- lanthanum yttrium actinium oxide LaYAc2O6 in P2_1/c: r2SCAN formation energy relative to the convex hull 41 meV atom⁻¹, cohesive energy per atom 6.87 eV atom⁻¹, mass density 7.57 g/cm³, formation enthalpy with spin-orbit coupling -3.651 eV atom⁻¹
- intermetallic La3MgAg4 in P4/mmm: r2SCAN nearest-neighbour spacing d(Ag–Ag) 2.94 Å, nearest-neighbour Mg–Ag distance 2.97 Å, nearest-neighbour La–Ag distance 3.28 Å